Simulation summary

According to HSE06-D3(BJ)//r²SCAN+rVV10, the etch step (*O)2SiF2 + HF(g) + NH3(g) → (*O)SiF3 + *OH + NH3(g) (HF breaking the Si-O back bond, with NH3 as the proton's relay; once the site has reacted with 2 HF) on dehydroxylated α-quartz SiO2(0001) with siloxane bridges (supercell cross-section 1.44 nm²) (remark: one edge is a state of the slab's back) has a calculated gap of the thin slab with its surface states (before the step) of 7.52 eV, a highest occupied level of the slab (before the step, relative to vacuum) of -9.76 eV, a lowest unoccupied level of the slab (before the step, relative to vacuum) of -2.25 eV, a calculated gap of the thin slab with its surface states (after the step, with any gaseous product gone) of 7.45 eV, a highest occupied level of the slab (after the step, with any gaseous product gone, relative to vacuum) of -9.58 eV and a lowest unoccupied level of the slab (after the step, with any gaseous product gone, relative to vacuum) of -2.13 eV.